DFT results

[SG4] ordered ZnAl0.5In1.5SiN4 (C2, No. 5): enthalpy of mixing ΔH_mix from the I-42m end members ZnAl2SiN4 and ZnIn2SiN4 = 12.38 meV/atom
[PBEsol] SrGaSi (P-6m2, No. 187), Zn_Ga, substitution level 1/8: energy of substitution = -0.02 eV
[r2SCAN+SOC] TiMoAlN (P-3m1): density of states N(E) averaged over approximately E_F ± 0.4 eV = 0.600 states/eV per atom
[SCAN+rVV10] Cs2IrCl4IBr (I4mm) (remark: doubtful: it includes the strain energy of another functional's geometry): heat of formation = -1.39 eV per atom